First-principles data

compound; symmetry; system; theory; result; experimental value
SnSi7; R3; -; DFT-r2SCAN; "lattice constant a 9.697 Å; lattice constant c 5.810 Å; density 3.320 g/cm³; mean distance to the nearest neighbour 2.371 Å"; -
InS; No. 166; -1% (0001) biaxial strain; r²SCAN+D3(BJ); "lattice constant a 3.837 Å; lattice constant c 24.61 Å; density 4.665 g/cm³; mean distance to the nearest neighbour 2.513 Å; shortest distance from In to its first shell of neighbours 2.513 Å; longest distance from In to its first shell of neighbours 2.789 Å"; unstrained InS (Pnnm): density = 5.18 g/cm³
ScSbSe; No. 129; uniaxial strain ∥ [001]: +1.5%; DFT-r2SCAN; "lattice constant a 3.845 Å; lattice constant c 9.997 Å; density 5.521 g/cm³; mean distance to the nearest neighbour 2.804 Å; shortest distance from Sb to its first shell of neighbours 2.970 Å; longest distance from Sb to its first shell of neighbours 3.086 Å"; -
SnLa₃O; No. 221; -; DFT-r2SCAN; "lattice constant a 5.054 Å; density 7.091 g/cm³; mean distance to the nearest neighbour 2.737 Å"; -
SnS; No. 156; -; r²SCAN+rVV10; "lattice constant a 3.753 Å; lattice constant c 4.536 Å; density 4.525 g/cm³; mean distance to the nearest neighbour 2.617 Å"; SnS (orthorhombic, Pnma): density = 5.08 g/cm³
Ba2CuO3; Immm; +1.5% biaxial strain in the (001) plane; DFT-r2SCAN; "lattice constant a 3.858 Å; lattice constant b 4.179 Å; lattice constant c 12.91 Å; density 6.164 g/cm³; mean distance to the nearest neighbour 2.191 Å; shortest distance from O to its first shell of neighbours 1.902 Å"; -
Pt₅Ta; No. 10; -; DFT-r2SCAN; "lattice constant a 3.937 Å; lattice constant b 4.013 Å; lattice constant c 6.223 Å; density 20.58 g/cm³; mean distance to the nearest neighbour 2.735 Å; mean distance from Ta to its 12 nearest neighbours 2.772 Å"; -
WO3; Im-3; -; DFT-r2SCAN; "lattice constant a 7.474 Å; density 7.377 g/cm³; mean distance to the nearest neighbour 1.900 Å"; WO3 (P21/c): density = 7.16 g/cm³ (crystalline, approximate)
Y₄CS₂; No. 65; -; DFT-r2SCAN; "lattice constant a 7.735 Å; lattice constant b 10.85 Å; lattice constant c 3.786 Å; density 4.512 g/cm³; mean distance to the nearest neighbour 2.569 Å"; -
SnGeSe₄; No. 5; -; DFT-HSE06; "lattice constant a 6.132 Å; lattice constant c 9.901 Å; density 4.525 g/cm³; mean distance to the nearest neighbour 2.394 Å; shortest distance from Ge to its first shell of neighbours 2.362 Å; longest distance from Ge to its first shell of neighbours 2.363 Å"; -
RuPt2Al3; P4/mmm; -; DFT-r2SCAN; "lattice constant a 3.094 Å; lattice constant c 8.721 Å; density 11.38 g/cm³; mean distance to the nearest neighbour 2.599 Å; mean distance from Ru to its 14 nearest neighbours 2.776 Å"; -
CuSi₂P₃; No. 44; -2% (100) biaxial strain; DFT-r2SCAN; "lattice constant a 3.729 Å; lattice constant b 10.80 Å; lattice constant c 5.164 Å; density 3.396 g/cm³; mean distance to the nearest neighbour 2.210 Å; shortest distance from Cu to its first shell of neighbours 2.234 Å"; -